Ta-Nb-Mo-Pd compound TaNbMoPd (F4̄3m, cubic) by MACE-MPA-0 (machine-learned potential) -> VRH shear modulus G 45.09 GPa, Young's modulus (Voigt–Reuss–Hill average) 126.8 GPa, elastic tensor component C11 255.8 GPa, elastic tensor component C12 207.4 GPa, elastic tensor component C44 68.34 GPa, ν_VRH 0.406
ordered Cd₀.₈Zn₀.₂S₀.₆Te₀.₄ (R3m, rhombohedral) by SevenNet-0+D3(BJ) (machine-learned potential) -> VRH shear modulus G 10.67 GPa, Young's modulus (Voigt–Reuss–Hill average) 29.87 GPa, elastic tensor component C11 64.10 GPa, elastic tensor component C12 39.62 GPa, elastic tensor component C13 39.52 GPa, elastic tensor component C33 85.76 GPa
Sc4GaC2Sb (P-6m2) by DFT-PBEsol -> VRH shear modulus G 62.54 GPa, Young's modulus (Voigt–Reuss–Hill average) 155.3 GPa, elastic tensor component C11 194.3 GPa, elastic tensor component C12 69.30 GPa, elastic tensor component C13 46.45 GPa, elastic tensor component C33 189.0 GPa
tungsten tantalum vanadium carbide (WTa₂VC₃) (R3m, rhombohedral) by SevenNet-0 (machine-learned potential) -> VRH shear modulus G 71.94 GPa, Young's modulus (Voigt–Reuss–Hill average) 194.3 GPa, elastic tensor component C11 320.9 GPa, elastic tensor component C12 182.5 GPa, elastic tensor component C13 174.1 GPa, elastic tensor component C33 260.9 GPa
rubidium potassium aluminum fluoride (Rb₂KAlF₆) (P3̄m1, trigonal) by SevenNet-l3i5 (machine-learned potential) -> VRH shear modulus G 8.55 GPa, Young's modulus (Voigt–Reuss–Hill average) 20.48 GPa, elastic tensor component C11 21.83 GPa, elastic tensor component C12 5.33 GPa, elastic tensor component C13 0.50 GPa, elastic tensor component C33 49.37 GPa
strontium gold zinc silicide (SrAuZnSi₂) (I4̄m2, tetragonal) by SevenNet-l3i5 (machine-learned potential) -> VRH shear modulus G 22.91 GPa, Young's modulus (Voigt–Reuss–Hill average) 62.32 GPa, elastic tensor component C11 105.9 GPa, elastic tensor component C12 42.57 GPa, elastic tensor component C13 66.21 GPa, elastic tensor component C33 117.5 GPa
strontium silver selenide (SrAg₂Se₂) (I4/mmm, tetragonal) by N12 -> VRH shear modulus G 18.55 GPa, Young's modulus (Voigt–Reuss–Hill average) 50.00 GPa, total energy with respect to the P3̄m1 structure 56.24 meV per atom, ν_VRH 0.348, isotropic aggregate VP 3.446 km/s
Ni2CuAuSn8 (I4/mmm) by PET-OMat-S (machine-learned potential) -> VRH shear modulus G 14.20 GPa, Young's modulus (Voigt–Reuss–Hill average) 39.90 GPa, maximum zone-centre phonon frequency ω_max of the modelled cell 152.0 cm⁻¹, ΔH_mix relative to NiCuSn₄ (P4/mmm) and NiAuSn₄ (P4/mmm) 6.866 meV per atom, ν_VRH 0.405, isotropic aggregate VP 3.312 km/s
Al5PSb4 (I-4) by PET-OMAD-S (machine-learned potential) -> VRH shear modulus G 29.91 GPa, Young's modulus (Voigt–Reuss–Hill average) 76.25 GPa, elastic tensor component C11 89.96 GPa, elastic tensor component C12 36.01 GPa, elastic tensor component C13 42.95 GPa, elastic tensor component C33 83.91 GPa
yttrium ruthenium gallium boride (YRu₂Ga₂B) (P4/mmm, tetragonal) by SevenNet-l3i5 (machine-learned potential) -> VRH shear modulus G 48.55 GPa, Young's modulus (Voigt–Reuss–Hill average) 130.4 GPa, elastic tensor component C11 268.2 GPa, elastic tensor component C12 95.56 GPa, elastic tensor component C13 81.83 GPa, elastic tensor component C33 206.4 GPa
GaTaO4 (C2/m) by PET-OMAD-S (machine-learned potential) -> VRH shear modulus G 64.05 GPa, Young's modulus (Voigt–Reuss–Hill average) 172.1 GPa, ν_VRH 0.343, isotropic aggregate VP 6.203 km/s, polycrystalline transverse sound velocity 3.030 km/s, Debye temperature from elastic wave velocities 436.8 K
Ti-Ta-Al compound TiTaAl₂ (Cmmm, orthorhombic) by PET-OMAD-S (machine-learned potential) -> VRH shear modulus G 67.43 GPa, Young's modulus (Voigt–Reuss–Hill average) 172.6 GPa, ν_VRH 0.280, isotropic aggregate VP 5.487 km/s, polycrystalline transverse sound velocity 3.033 km/s, Debye temperature from elastic wave velocities 399.2 K